DFT results

Compound  Theory  Remark  ETS − EIS, with the adsorbed reactant as initial state [eV]  Energy of the activated complex relative to the reactant in the gas phase [eV]
the reaction CO* → C* + O* on Ru(10-11)  optB88-vdW//rev-vdW-DF2  the same calculation in rev-vdW-DF2 missed its lab check  1.59  -0.47